First-principles data

calcium platinum antimonide Ca2Pt3Sb (R-3m, no. 166), neutral Ca on the Sb site (Ca_Sb), relative to the pure elements, supercell of 24 atoms
functional: r2SCAN meta-GGA
E_form: 1.35 eV

Ta5Nb4Pd intermetallic (P4/mmm, no. 123), neutral missing Ta atom (v_Ta) (next to 8 Nb and 6 Ta), relative to the pure elements, supercell of 40 atoms
functional: DFT (PBEsol)
E_form: 3.24 eV

Si3Ge2Sn (P1, no. 1), neutral missing Si atom (v_Si) (site 4 of 6), relative to the pure elements, supercell of 48 atoms
functional: WC
remark: doubtful: it includes the strain energy of another functional's geometry
E_form: 1.09 eV

In3GaN2As2 (Amm2), neutral As vacancy, 32-atom cell, from the pure elements
functional: HSE06 hybrid DFT
remark: doubtful: it includes the strain energy of another functional's geometry
E_form: 0.83 eV

Sr3Zn2Sn2 intermetallic (Immm, no. 71), neutral missing Sr atom (v_Sr) (12-fold site), relative to the pure elements, supercell of 35 atoms
functional: HSE06 hybrid DFT
remark: doubtful: it includes the strain energy of another functional's geometry
E_form: 3.08 eV

BaNi2Ga2 intermetallic (Cmcm, no. 63), neutral interstitial B atom (B_i), relative to the pure elements, supercell of 30 atoms
functional: MACE-MPA-0 (machine-learned potential)
remark: doubtful: it relaxed to a cell whose proportions differ from the given one's by over 8%
E_form: 0.34 eV

ordered FeTe1.5Se0.5 (Pm, no. 6), neutral Se on the Te site (Se_Te) (site 2 of 3), relative to the pure elements, supercell of 24 atoms
functional: DFT (PBEsol)
E_form: -0.23 eV

hafnium phosphide Hf3P (Cmcm, no. 63), neutral missing P atom (v_P), Hf-rich case, periodic cell with 24 atoms
functional: HSE06 hybrid DFT
remark: doubtful: it includes the strain energy of another functional's geometry
E_form: 1.39 eV

ordered In0.25Ga0.75Se (Pmm2, no. 25), neutral missing Se atom (v_Se) (site 1 of 4), relative to the pure elements, supercell of 32 atoms
functional: r2SCAN+D3(BJ)
remark: doubtful: it includes the strain energy of another functional's geometry
E_form: 3.52 eV

Sn3Ge3Si (P1, no. 1), neutral Ge on the Sn site (Ge_Sn) (site 1 of 6), relative to the pure elements, supercell of 42 atoms
functional: DFT (PBEsol)
E_form: -0.04 eV

TiPtNi3Al5 intermetallic (P1, no. 1), neutral missing Ni atom (v_Ni) (next to 8 Al and 4 Ni), relative to the pure elements, supercell of 30 atoms
functional: DFT (PBEsol)
E_form: 1.30 eV

YZrZn4 (F-43m), neutral Zn vacancy, 24-atom cell, from the pure elements
functional: r2SCAN meta-GGA
E_form: 1.71 eV

Hf4ZrSSe9 (P3m1, no. 156), neutral Zr on the Hf site (Zr_Hf) (site 2 of 4), relative to the pure elements, supercell of 45 atoms
functional: rVV10
E_form: -0.11 eV

Pt5PdAg2 intermetallic (C2/m, no. 12), neutral missing Pd atom (v_Pd), relative to the pure elements, supercell of 32 atoms
functional: r2SCAN meta-GGA
E_form: 0.64 eV

MgZnSiO4 (Pmc21, no. 26), neutral missing Si atom (v_Si), relative to the pure elements, supercell of 28 atoms
functional: PET-OMat-S+D3(BJ) (machine-learned potential)
E_form: 13.03 eV

Ba4Sb3 (I-43d), neutral Sb interstitial, 28-atom cell, Ba-rich
functional: HSE06 hybrid DFT
remark: doubtful: it includes the strain energy of another functional's geometry
E_form: 2.10 eV

hafnium cobalt silicide HfCoSi (Pnma, no. 62), neutral Hf on the Co site (Hf_Co), relative to the pure elements, supercell of 24 atoms
functional: r2SCAN+rVV10
remark: doubtful: it includes the strain energy of another functional's geometry
E_form: 2.51 eV

Sr2SiS4 (Ama2, no. 40), neutral missing S atom (v_S) (3-fold site), relative to the pure elements, supercell of 28 atoms
functional: PET-MAD-S 1.6 (machine-learned potential)
E_form: 3.31 eV

Nb2Sn intermetallic (I4/mmm, no. 139), neutral missing Sn atom (v_Sn), Nb-rich case, periodic cell with 27 atoms
functional: PET-OMAD-S (machine-learned potential)
E_form: 2.94 eV

Fe12PtPd3 intermetallic (Im-3m, no. 229), neutral Pt on the Pd site (Pt_Pd), relative to the pure elements, supercell of 32 atoms
functional: DFT (PBEsol)
E_form: -0.57 eV

La2Pd4GaAl3 intermetallic (C222, no. 21), neutral missing Al atom (v_Al) (4-fold site), relative to the pure elements, supercell of 30 atoms
functional: HSE06 hybrid DFT
remark: doubtful: it includes the strain energy of another functional's geometry
E_form: 1.86 eV

ordered GaP0.75As0.25 (P2221, no. 17), neutral missing P atom (v_P) (site 1 of 3), relative to the pure elements, supercell of 32 atoms
functional: mBEEF
remark: doubtful: it includes the strain energy of another functional's geometry
E_form: 3.74 eV

Sc3In2GaN6 (Amm2), neutral N vacancy (site 6 of 6), 24-atom cell, from the pure elements
functional: SevenNet-0+D3(BJ) (machine-learned potential)
E_form: 3.26 eV

Ca2NI (P63/mmc), neutral N vacancy, 32-atom cell, from the pure elements
functional: DFT (PBEsol)
E_form: 3.49 eV